DFT results

1. the gas-phase insertion TiBr4 + SiCl2 → Ti(SiBrCl2)Br3: ωB97X-D3(BJ) internuclear distance R(Ti-Br) of the ruptured bond in the reaction product 3.83 Å, product Mayer bond order for the broken titanium–bromine bond 0.06, product Ti-Si bond length (bond formed by the reaction) 2.49 Å, Mayer bond order (MBO) of the newly formed Ti–Si bond in the product 0.91, product Si-Br bond length (bond formed by the reaction) 2.20 Å, Mayer bond order (MBO) of the newly formed Si–Br bond in the product 1.20
2. gas-phase silylation reaction TiBr₄ + SiH₄ → Ti(SiH₃)Br₃ + HBr: ωB97X-D3(BJ) d(Ti-Br) for the reacting bond of reactant 1 2.30 Å, MBO of the reacting Ti–Br bond in reactant 1 1.24, net charge on the Ti atom in reactant 1 by Hirshfeld partitioning 0.30 e, reacting H-Si bond distance in reactant 2 1.48 Å, Mayer bond order of the reacting H-Si bond in the second reactant 0.96
3. gaseous TiBr4, name: titanium tetrabromide: ωB97X-D3(BJ) distance between the central Ti atom and a coordinating Br atom 2.299 Å, Br-Ti-Br bond angle (min.) 109 deg, largest angle subtended at Ti by two Br atoms 110 deg
4. the product complex of the gas-phase ligand exchange TiBr4 + AlI3 → TiBr3I + AlBrI2, singlet: ωB97X-D3(BJ) r(Ti–Br) of the scissile bond 2.60 Å, Ti–Br Mayer BO (bond cleaved in the reaction) 0.65, r(Al–I) of the scissile bond 4.38 Å, Al–I Mayer BO (bond cleaved in the reaction) 0.00, r_Ti–I (bond formed during the reaction) 2.47 Å, Mayer bond order (MBO) of the Ti–I bond created during the reaction 1.50
5. transition state for the gas-phase silylation reaction TiBr₄ + Si₂H₆ → Ti(SiH₃)Br₃ + SiH₃Br, singlet path: ωB97X-D3(BJ) breaking titanium–bromine bond distance 2.57 Å, Mayer bond order of the breaking Ti–Br bond 0.66, breaking-bond distance r(Si–Si) 2.73 Å, Mayer bond order (MBO) of the Si–Si bond being broken 0.35, Ti-Si distance (forming bond) 2.52 Å, Mayer bond index for the forming Ti-Si bond 0.77
6. the reactant complex of the gas-phase abstraction TiBr4 + CH3 → TiBr3 + CH3Br, doublet: ωB97X-D3(BJ) r(Ti–Br) of the scissile bond 2.32 Å, Ti–Br Mayer BO (bond cleaved in the reaction) 1.20, r_C–Br (bond formed during the reaction) 3.28 Å, Mayer bond order (MBO) of the C–Br bond created during the reaction 0.00
7. the transition state of the gas-phase ligand exchange TiBr4 + SiH(CH3)3 → TiHBr3 + SiBr(CH3)3, singlet path: ωB97X-D3(BJ) breaking titanium–bromine bond distance 2.50 Å, Mayer bond order of the breaking Ti–Br bond 0.77, breaking silicon–hydrogen bond distance 1.73 Å, Mayer bond order of the breaking Si–H bond 0.32, Ti-H distance (forming bond) 1.69 Å, Mayer bond index for the forming Ti-H bond 0.59
8. saddle point for the gas-phase TiBr₄ + SiH₂Cl₂ → TiBr₃Cl + SiH₂BrCl ligand-exchange reaction, singlet path: ωB97X-D3(BJ) breaking titanium–bromine bond distance 2.51 Å, Mayer bond order of the breaking Ti–Br bond 0.75, breaking silicon–chlorine bond distance 2.29 Å, Mayer bond order of the breaking Si–Cl bond 0.69, Ti-Cl distance (forming bond) 2.46 Å, Mayer bond index for the forming Ti-Cl bond 0.61
9. the product complex of the gas-phase ligand exchange TiBr4 + Al(N(CH3)2)3 → Ti(N(CH3)2)Br3 + Al(N(CH3)2)2Br, singlet: ωB97X-D3(BJ) r(Ti–Br) of the scissile bond 4.13 Å, Ti–Br Mayer BO (bond cleaved in the reaction) 0.00, r(Al–N) of the scissile bond 1.93 Å, Al–N Mayer BO (bond cleaved in the reaction) 0.61, r_Ti–N (bond formed during the reaction) 2.11 Å, Mayer bond order (MBO) of the Ti–N bond created during the reaction 0.68
10. transition state of the gas-phase ligand exchange TiBr4 + SiH3N(CH3)2 → Ti(N(CH3)2)Br3 + SiH3Br, singlet path: ωB97X-D3(BJ) breaking titanium–bromine bond distance 2.61 Å, Mayer bond order of the breaking Ti–Br bond 0.60, breaking silicon–nitrogen bond distance 2.04 Å, Mayer bond order of the breaking Si–N bond 0.56, Ti-N distance (forming bond) 2.03 Å, Mayer bond index for the forming Ti-N bond 0.73
11. gaseous TiBr⁺, triplet, cation of: titanium monobromide: ωB97X-D3(BJ) titanium–bromine distance 2.320 Å
12. gas-phase adduct of TiBr₄ with H₂O₂ preceding protonolysis to Ti(OOH)Br₃ and HBr, singlet: ωB97X-D3(BJ) r(Ti–Br) of the scissile bond 2.36 Å, Ti–Br Mayer BO (bond cleaved in the reaction) 1.07, r(H–O) of the scissile bond 0.98 Å, H–O Mayer BO (bond cleaved in the reaction) 0.93, r_Ti–O (bond formed during the reaction) 2.30 Å, Mayer bond order (MBO) of the Ti–O bond created during the reaction 0.34
13. bimolecular gas-phase insertion step SiF₂ + TiBr₄ → Ti(SiBrF₂)Br₃: ωB97X-D3(BJ) d(Ti-Br) for the reacting bond of reactant 1 2.30 Å, MBO of the reacting Ti–Br bond in reactant 1 1.24, net charge on the Ti atom in reactant 1 by Hirshfeld partitioning 0.30 e
14. saddle point for the gas-phase TiBr₄ + SiH₂I₂ → TiBr₃I + SiH₂BrI ligand-exchange reaction, singlet path: ωB97X-D3(BJ) breaking titanium–bromine bond distance 2.60 Å, Mayer bond order of the breaking Ti–Br bond 0.63, breaking silicon–iodine bond distance 2.71 Å, Mayer bond order of the breaking Si–I bond 0.64, Ti-I distance (forming bond) 2.68 Å, Mayer bond index for the forming Ti-I bond 0.85
15. TS of the protolysis TiBr₄(g) + N₂H₄(g) → Ti(NH₂NH)Br₃(g) + HBr(g), singlet path, step 2 of 2: ωB97X-D3(BJ) r(Ti–Br) of the scissile bond 4.23 Å, Ti–Br Mayer BO (bond cleaved in the reaction) 0.04, r(H–N) of the scissile bond 1.28 Å, H–N Mayer BO (bond cleaved in the reaction) 0.41, r_Ti–N (bond formed during the reaction) 1.97 Å, Mayer bond order (MBO) of the Ti–N bond created during the reaction 1.36